Calculated properties

Calculations on CuSF (P-1) with r²SCAN yield an average Bader charge of Cu of 0.98 e, an average Bader charge of S of -0.25 e and an average Bader charge of F of -0.74 e.